Calculated properties

Formula & Symmetry & Case & Theory & Remark & Result \\
\hline
Pd & Fm$\bar{3}$m, #225 & S bound to a monovacancy, vacancies in thermal equilibrium, H$_{2}$S and H$_{2}$ partial pressures of 1 bar each, neglecting compound formation & DFT (r2SCAN) & not checked against measurements; run without spin, though r2SCAN would give the crystal moments & base-10 logarithm of the solid solubility of sulfur at 100 °C in atoms per matrix atom -3.9; base-10 logarithm of the solid solubility of sulfur at 400 °C in atoms per matrix atom -2.7; base-10 logarithm of the solid solubility of sulfur at 800 °C in atoms per matrix atom -2.0 \\
Si & - & $\mathrm{Sn_{Si}}$–$\mathrm{Fe_{i}}$ pair, charge +1, spin 3/2, about C2v symmetry, nucleus: Si with 4 Si at 2.35 to 2.36 Å, 4.77 Å from the atom with the most spin, mean of 2 alike & r2SCAN on HSE06 geometries & - & local spin population from Voronoi analysis 0.000 electrons \\
Sc-doped, O-deficient Pca2_1 Hf$_{0.5}$Zr$_{0.5}$O$_{2}$ with Sc on 6.25% of cation sites and O vacancies on 1.56% (charge-compensating) plus 3.12% (uncompensated) of the O sites & - & 0 GPa, Hf$_{15}$Zr$_{15}$Sc$_{2}$O$_{61}$ quasirandom supercell, single configuration, single domain, 1-axis on the long axis, 3-axis on the polarization vector as defined from cubic fluorite & DFT (PBEsol) & not checked against measurements & piezoelectric tensor element e33 -1.59 C/m²; piezoelectric tensor element e31 -1.24 C/m²; piezoelectric tensor element e32 -1.43 C/m²; piezoelectric tensor element e15 -0.19 C/m²; piezoelectric tensor element e24 0.67 C/m² \\
L10 GaTi & - & r2SCAN-relaxed structure & LAK & - & ballistic-limit conductance per cross-sectional area, current crossing the (001) plane 0.612 ×10¹⁵ S/m²; ballistic-limit conductance per cross-sectional area, current crossing the (100) plane 0.751 ×10¹⁵ S/m²; ballistic-limit conductance per cross-sectional area, current crossing the (110) plane 0.817 ×10¹⁵ S/m²; ballistic-limit conductance per cross-sectional area, current crossing the (101) plane 0.736 ×10¹⁵ S/m²; ballistic-limit conductance per cross-sectional area, current crossing the (111) plane 0.806 ×10¹⁵ S/m² \\
BAs & F$\bar{4}$3m, #216 & (111) ISF & HSE06 on r2SCAN geometries & - & change in electron potential energy across the fault in the direction of the cation face -0.067 eV \\
initial intermediate in aqueous-phase Si–O bond breaking by NH$_{3}$ in the SiF$_{3}$–OSiH$_{3}$ cluster model of SiO$_{2}$ & - & 3 further explicit waters, etchant at 1 mol/L, associative path; at this point: adduct & ωB97M-V/SMD//B3LYP-D4 & - & Si-O Wiberg bond order (bond to the leaving group) 0.70; IAO atomic charge at the Si centre 2.03 e; IAO atomic charge on the departing O atom -1.03 e \\
interstitial H near the interface of ZrO2/SiO2 on Si(001) & - & 1.0 Å into the Si from interface 1, the upper (001) face of Si against SiO2, bonded to 2 Si at charge +1, bonded to 1 Zr at charge -1 & TASK & one site in one model; one charge is only metastable; its depth differs with its charge; the same calculation in HSE06 missed its lab check & +1/-1 CTL with respect to the VBM of Si -0.26 eV \\
Ir(111), with a quarter layer of O in fcc hollows (2×2) & - & Ge atom (in ClGe; bonded to Cl, and to 3 Ir of the surface) of reacted GeCl4 (split into ClGe (on Ir) and 3 × Cl (on Ir)), coverage 0.98 per nm² & r2SCAN on r2SCAN+rVV10 geometries & other products may be lower & initial-state Bader charge of Ge (no core hole) 1.10 e; Bader charge of Ge with the core hole (hole charge included) 0.89 e; gain in QTAIM electron population of the adsorbate due to the core hole (exaggerates the charge transfer) 1.15 \\
amorphous In-Ga-Zn-O (In:Ga:Zn = 4:2:3) & - & O atom (neighbours Ga at 1.81 Å (which has 4 O), Zn at 2.05 Å (4 O), In at 2.14 Å (6 O)), quenched sample no. 4, free of defects, convolved with a 1 eV broadening function, energies calibrated on the observed peak of ZnO & r2SCAN with half a core hole & such values missed their lab check; a learned potential made the glass & oxygen K-edge XAS onset (0.25 Mb cross-section threshold) 531.87 eV; intensity-weighted mean energy of the O K-edge absorption (528–548 eV) 538.62 eV; energy position of peak 1 of 3 in the O K-edge X-ray absorption near-edge structure 534.4 eV; O K-edge XAS peak position (peak 2 of 3) 537.9 eV; E$_{peak}$ (O K-edge absorption, peak 3 of 3) 543.0 eV \\
RuO$_{2}$I⁻ + I dissociation channel of electron attachment to an isolated RuO$_{2}$I$_{2}$ molecule & - & - & B2GP-PLYP-D3(BJ)//ωB97X-D3(BJ) & not checked against measurements & thermochemical onset at 0 K -1.30 eV \\
3C-SiC & F$\bar{4}$3m, #216 & $\mathrm{La_{C}}$ center, q = +3, La relaxed off-site, no electron–phonon scattering, defect density 1e20 cm⁻³ & PBEsol (partly with r2SCAN force constants) + T-matrix and Boltzmann transport & the same calculation in r2SCAN missed its lab check on dopants that give free carriers; the defect's scattering is probably a little low; from a small supercell, whose images affect the defect strongly & average inverse relaxation time for phonon-defect scattering at 2 THz (force-constant change ΔK only) 0.61 ns⁻¹; average inverse relaxation time for phonon-defect scattering at 3 THz (force-constant change ΔK only) 4.6 ns⁻¹; average inverse relaxation time for phonon-defect scattering at 4 THz (force-constant change ΔK only) 39 ns⁻¹; average inverse relaxation time for phonon-defect scattering at 6 THz (force-constant change ΔK only) 170 ns⁻¹; average inverse relaxation time for phonon-defect scattering at 8 THz (force-constant change ΔK only) 210 ns⁻¹; average inverse relaxation time for phonon-defect scattering at 12 THz (force-constant change ΔK only) 210 ns⁻¹ \\
In_Al at the 180° (10$\bar{1}$0) domain wall in wurtzite AlN & - & zigzag inversion domain wall IDB*, defect charge 0, one defect in every 93 Å² of wall plane, wall held planar throughout its motion & HSE06 on r2SCAN+rVV10 geometries & not checked against measurements & barrier to the wall stepping through the defect in the more favourable direction 3.307 eV; ΔE‡ of the domain-wall step through the defect, harder direction 3.374 eV; overall DW propagation barrier across the defect site (easier direction) 3.458 eV; overall migration barrier of the domain wall past the defect in the harder direction 3.464 eV; E$_{b}$ of the pristine domain wall (same wall area) 3.071 eV \\
pair of neutral B and Pd atoms in vacuum & - & b = 0 trajectory on the lowest electronic state found, as a function of relative translational energy & scalar-relativistic CCSD(T) & not checked against measurements; less sure, as one determinant describes the pair poorly & r$_{min}$(E = 100 eV) 0.787 angstrom \\
polar dissociation of an isolated CHFBr molecule to CFBr⁺ and H⁻ by electron impact & - & - & ωB97M-V//ωB97X-D3(BJ) & not checked against measurements & thermochemical onset at 0 K 12.28 eV \\
otherwise clean GaN(11-20) & - & reaction CH3* → CH2* + H* (decomposition of an adsorbed fragment; the group's H moves to a surface N atom that is three or more bonds from its site, and its C atom bonds to a surface Ga atom that is two bonds from its site) at two bonded surface atoms (Ga-CH3 and N-H), 1.14 nm² cell & transition-state theory on r2SCAN+rVV10 & this method missed its lab check on barriers; a structure isn't fully relaxed & log10(k/s⁻¹) at 700 °C 1.5; log10(k/s⁻¹) at 900 °C 3.5; log10(k/s⁻¹) at 1100 °C 4.8 \\
AlN (aluminum nitride) & - & $\mathrm{C_{Al}}$ center, q = +1 & DFT (r2SCAN) & such values missed their lab check, which had only other elements & Al 2p core-electron binding energy shift ΔCEBE referenced to defect-free bulk (initial-state model, mean of 6 atoms at a distance of 3.0 Å from the defect centre) 0.62 eV; Al 2p core-electron binding energy shift ΔCEBE referenced to defect-free bulk (initial-state model, mean of 6 atoms at a distance of 3.1 Å from the defect centre) 0.69 eV \\
polar Pca2₁ phase of HfO$_{2}$ with 6.25 cat.% La and 6.25 cat.% Nb & - & zero stress, single Hf$_{28}$La$_{2}$Nb$_{2}$O$_{64}$ SQS, homogeneous polarization switching via the tetragonal phase & DFT (LDA) & the same calculation in r2SCAN+rVV10 missed its lab check; the tetragonal structure is distorted; real films switch at far lower fields & intrinsic coercive field for forward switching, from the steepest slope of the energy path 13.5 MV/cm; homogeneous-switching coercive field from the path's steepest slope, backward 14.8 MV/cm \\
amorphous In-Zn oxide (In:Zn = 1:3) & - & Zn atom (bonded to 4 O at 1.94 to 2.00 Å), defect-free, quenched sample 3 & LAK on r2SCAN geometries & such values missed their lab check; a learned potential made the glass & ⁶⁷Zn C_Q 17.3 MHz \\
aqueous cleavage of the Si-H bond of Si(OSiH3)3-H (a cluster model of silicon's native oxide) by HF with HCl & - & 3 additional explicit water molecules, 1 M preassociated etchant, associative pathway & r2SCAN-D4/SMD//B3LYP-D4 & this method missed its lab check & free energy of the pre-reaction complex with respect to the isolated reactants at 25 °C 34.9 kJ/mol; first transition-state Gibbs energy referenced to infinitely separated reactants (silicon–fluorine bond formation and 3 hydrogen transfers, 25 °C) 72.8 kJ/mol; free energy ΔG of the reaction intermediate referenced to infinitely separated reactants (adduct, 25 °C) 50.3 kJ/mol; relative Gibbs energy of TS2 (Si-H cleavage and H transfer, 25 °C, separated reactants = 0) 90.7 kJ/mol; ΔG of the product complex vs. separated reactants (25 °C) -70.1 kJ/mol \\
a-InZnO (In:Zn = 2:1) & - & In atom (bonded to 6 O at 2.07 to 2.52 Å), pristine, quenched model 2 & r2SCAN with semicore states & such values missed their lab check, which had only other elements; a learned potential made the glass & QCC C_Q for In-115 -301 MHz \\
an intermediate of the gas-phase ligand exchange Ir(Me-amd)(CO)2 + BH3 → IrH(CO)2 + BH2N(C(CH3)(NCH3))(CH3) & - & singlet, with both the old and the new bonds; Me-amd: N,N'-dimethylacetamidinate & ωB97X-D3(BJ) & - & length of the Ir–N bond that is cleaved in the reaction 2.08 angstrom; Mayer bond index of the Ir-N bond that the reaction cleaves 0.51; length of the B–H bond that is cleaved in the reaction 1.31 angstrom; Mayer bond index of the B-H bond that the reaction cleaves 0.68; r(Ir–H) for the bond made in the reaction 1.87 angstrom; Mayer bond index of the Ir-H bond that the reaction creates 0.29 \\
La$_{2}$NiGa$_{10}$ intermetallic & I4/mmm, #139 & r2SCAN-relaxed structure & r2SCAN + Boltzmann transport with a constant relaxation time & this method missed its lab check on Hall coefficients for a constant mean free path; a component's sign depends on the scattering that is assumed; so anisotropic that a polycrystal's value can lie far from the mean & ordinary low-field Hall coefficient R$_{H}$ for B ∥ a at 295 K (negative for electrons) 14.0 ×10⁻¹⁰ m³/C; 295 K low-field ordinary Hall coefficient (B along c, electrons negative, holes positive) 5.36 ×10⁻¹⁰ m³/C; orientationally averaged weak-field ordinary Hall coefficient at 295 K 11.1 ×10⁻¹⁰ m³/C \\
unsupported (100) nanosheet comprising 4 cationic layers of m-HfO$_{2}$ (P21/c) & - & uncovered surfaces & r2SCAN+rVV10 & this method missed its lab check & interlayer relaxation between cation layers 1 and 2 relative to the bulk (numbered from the surface, averaged over both faces) -2.4 %; interlayer relaxation between cation layers 2 and 3 relative to the bulk (numbered from the surface, averaged over both faces) 0.3 % \\
reaction Ni(CH2CHCH2)(Cp)* → Ni(CH2CHCH)(Cp)* + H* on Ni/Si-terminated NiSi(111) precovered with 2.6 Si per nm² & - & periodic surface cell of 1.16 square nanometres & optB88-vdW//rev-vdW-DF2 & the same calculation in rev-vdW-DF2 missed its lab check on clean surfaces' barriers; the clean surface was searched harder than the layer; it binds differently on the clean surface & E$_{TS}$(covered) − E$_{TS}$(clean), both relative to the gas phase -0.13 eV \\
the aqueous conversion of [Sn(OH)(H2O)5]³⁺ (octahedral, singlet) to [Sn(OH)(H2O)6]³⁺ (pentagonal bipyramidal, singlet) & - & balanced by liquid water & r2SCAN-D4/SMD//B3LYP-D4 with no outer waters & not checked against measurements & change in standard Gibbs free energy at 25 °C 2.0 kJ/mol \\
TiN (100), bare & - & reaction PhSH → SPh* + H* (by S-H scission, with the H going to the surface's N; PhSH = benzenethiol), 1.16 nm² periodic slab model & rev-vdW-DF2//r2SCAN+rVV10 & not checked against measurements & reaction energy with the products still adsorbed, referenced to the separated reactants -1.23 eV \\
3R-MoS$_{2}$ & - & $\mathrm{Sn_{S}}$ center, Wyckoff site 3a, coordination number 3 with Mo ligands, mean distance 2.40 Å, optimal growth conditions for this dopant, elemental-referenced chemical potentials 0 eV (Sn) and -1.49 eV (S) & r2SCAN+rVV10 with HSE06 band edges & not converged with the cell's size; not checked against measurements & formation energy (charge +1, Fermi level at VBM) 1.53 eV; formation energy (charge 0, Fermi level at VBM) 1.67 eV; formation energy (charge -1, Fermi level at VBM) 2.28 eV; formation energy (charge -2, Fermi level at VBM) 3.24 eV; defect formation enthalpy with the Fermi energy at midgap 1.56 eV \\
CHC(O)O* + O* → CC(O)O* + OH* on Mo(110) & - & - & harmonic transition-state theory on RPBE//rev-vdW-DF2 & - & log10(k$_{f}$/s⁻¹) at 200 °C, per site at unit coverages -4.0; log10(k$_{f}$/s⁻¹) at 300 °C, per site at unit coverages -1.1; log10(k$_{f}$/s⁻¹) at 400 °C, per site at unit coverages 0.9; log10(k$_{rev}$/s⁻¹) at 300 °C, per site at unit coverages 9.4 \\
S segregant at the Ti-terminated Rh(111)/TiN(111) coincidence interface & - & area per solute 1.00 nm², supercell with 16:13 surface cells, rotation angle 13.9°, in-plane strains in TiN of -0.4% and -0.4% & DFT (r2SCAN) & not checked against measurements; an idealized interface, with no sites tried inside the TiN; the conductor would break within itself first & free-surface segregation energy of a substitutional solute in rhodium, segregated to the Rh fracture surface (negative if bound) -3.51 eV \\
bond breaking in a free PdS molecule to give neutral Pd and S atoms & - & - & r2SCAN-D4//ωB97X-D3(BJ) & not checked against measurements & bond dissociation energy D_0 3.33 eV \\
D513 Cu2Al3(11-20) roughened by 0.5 monolayer of its own atoms on random lattice sites & - & averaged over 2 configurations, surface cell area 142 Å² & PBEsol + Boltzmann transport & the same calculation in r2SCAN missed its lab check on pure metals; a wider cell would probably scatter more & diffusivity of surface scattering, 1 - p (0 if perfectly specular) 0.721; resistivity increase due to surface scattering times film thickness, per surface, for thick films, averaged over the direction of current flow 19.41 μΩ cm nm; one surface's contribution to (ρ − ρ$_{0}$)d in a thick film with current along [0001] 23.10 μΩ cm nm; one surface's contribution to (ρ − ρ$_{0}$)d in a thick film with current along [1$\bar{1}$00] 15.69 μΩ cm nm \\
Ge replacing B next to a vacant N site in a free-standing h-BN monolayer & - & - & r2SCAN+rVV10 with spin–orbit coupling & the conduction band edge is a weakly bound state; such values missed their lab check & double donor level (2+/+) below E$_{c}$ 6.77 eV; donor level (+/0) below E$_{c}$ 4.85 eV; acceptor level (0/−) below E$_{c}$ 0.96 eV \\